Simulation summary

Task: estimate the GLLB-SC result for a sheet of MoTe2 (two layers, turned 180°, Te over a hollow).
Answer: calculated band gap 1.57 eV